* Sc5Hf3 (Pmm2): DFT-r2SCAN (remark: metallic, and in good metals electrons carry most of the heat) Pugh's ratio B/G 1.67, P-wave velocity V_P 4.44 km/s, transverse speed of sound 2.56 km/s, Debye-averaged speed of sound 2.85 km/s, θ_Debye 295 K, κ_min 0.65 W/m·K
* Nb6W5Al (Immm): DFT-r2SCAN (remark: metallic, and in good metals electrons carry most of the heat) Pugh's ratio B/G 2.60, P-wave velocity V_P 5.26 km/s, transverse speed of sound 2.65 km/s, Debye-averaged speed of sound 2.97 km/s, θ_Debye 345 K, κ_min 0.89 W/m·K
* Sr3MgGeN4 (Pnna): DFT-r2SCAN Pugh's ratio B/G 1.81, P-wave velocity V_P 5.46 km/s, transverse speed of sound 3.08 km/s, Debye-averaged speed of sound 3.43 km/s, θ_Debye 402 K, κ_min 1.0 W/m·K
* AuGe2SiP4 (Fmm2): DFT-r2SCAN (remark: metallic, and in good metals electrons carry most of the heat) Pugh's ratio B/G 2.03, P-wave velocity V_P 5.07 km/s, transverse speed of sound 2.77 km/s, Debye-averaged speed of sound 3.08 km/s, θ_Debye 338 K, κ_min 0.80 W/m·K
* La2YCuTe5 (Cmc2_1): r2SCAN+rVV10 Pugh's ratio B/G 1.89, P-wave velocity V_P 3.79 km/s, transverse speed of sound 2.11 km/s, Debye-averaged speed of sound 2.35 km/s, θ_Debye 225 K, κ_min 0.46 W/m·K
* La2CuAu4Al3 (P-4m2): DFT-r2SCAN (remark: metallic, and in good metals electrons carry most of the heat) Pugh's ratio B/G 3.95, P-wave velocity V_P 3.74 km/s, transverse speed of sound 1.63 km/s, Debye-averaged speed of sound 1.84 km/s, θ_Debye 199 K, κ_min 0.52 W/m·K
* Pd5TlSe (P4/mmm): DFT-r2SCAN (remark: metallic, and in good metals electrons carry most of the heat) Pugh's ratio B/G 3.98, P-wave velocity V_P 4.04 km/s, transverse speed of sound 1.75 km/s, Debye-averaged speed of sound 1.98 km/s, θ_Debye 230 K, κ_min 0.64 W/m·K
* C18H30Ag6N4O18S2 (P-1): r2SCAN+rVV10 Pugh's ratio B/G 2.87, P-wave velocity V_P 3.57 km/s, transverse speed of sound 1.74 km/s, Debye-averaged speed of sound 1.96 km/s, θ_Debye 275 K, κ_min 0.87 W/m·K
* Nb2Te9 (P-1): r2SCAN+rVV10 Pugh's ratio B/G 1.90, P-wave velocity V_P 2.29 km/s, transverse speed of sound 1.27 km/s, Debye-averaged speed of sound 1.42 km/s, θ_Debye 132 K, κ_min 0.26 W/m·K
* ScInS2 (P63/mmc): DFT-r2SCAN Pugh's ratio B/G 1.71, P-wave velocity V_P 4.74 km/s, transverse speed of sound 2.72 km/s, Debye-averaged speed of sound 3.02 km/s, θ_Debye 318 K, κ_min 0.71 W/m·K
* Zr2PSe2 (R-3m): r2SCAN+rVV10 (remark: metallic, and in good metals electrons carry most of the heat) Pugh's ratio B/G 1.57, P-wave velocity V_P 4.11 km/s, transverse speed of sound 2.41 km/s, Debye-averaged speed of sound 2.68 km/s, θ_Debye 283 K, κ_min 0.63 W/m·K
* Co(H2PO4)2·2H2O (P2_1/c): r2SCAN+U+rVV10 Pugh's ratio B/G 2.01, P-wave velocity V_P 5.82 km/s, transverse speed of sound 3.18 km/s, Debye-averaged speed of sound 3.55 km/s, θ_Debye 513 K, κ_min 1.6 W/m·K
* TiMn2Rh3 (P4/mmm): DFT-r2SCAN (remark: metallic, and in good metals electrons carry most of the heat) Pugh's ratio B/G 2.11, P-wave velocity V_P 5.79 km/s, transverse speed of sound 3.12 km/s, Debye-averaged speed of sound 3.48 km/s, θ_Debye 427 K, κ_min 1.1 W/m·K
* Fe2Ni5Pt4 (C2/m): DFT-r2SCAN (remark: metallic, and in good metals electrons carry most of the heat) Pugh's ratio B/G 2.70, P-wave velocity V_P 4.86 km/s, transverse speed of sound 2.42 km/s, Debye-averaged speed of sound 2.72 km/s, θ_Debye 346 K, κ_min 0.99 W/m·K
* KMgCoH6 (P312): DFT-r2SCAN Pugh's ratio B/G 1.94, P-wave velocity V_P 5.30 km/s, transverse speed of sound 2.93 km/s, Debye-averaged speed of sound 3.27 km/s, θ_Debye 430 K, κ_min 1.2 W/m·K
* La3GeI3 (I4_132): r2SCAN+rVV10 (remark: metallic, and in good metals electrons carry most of the heat) Pugh's ratio B/G 1.76, P-wave velocity V_P 3.27 km/s, transverse speed of sound 1.86 km/s, Debye-averaged speed of sound 2.07 km/s, θ_Debye 186 K, κ_min 0.36 W/m·K